non-crystalline SiTaOxNy (Si:Ta = 81:19, O:N = 72:28)
functional: r2SCAN meta-GGA
remark: a learned potential made the glass
ΔE_f: -2.282 eV/atom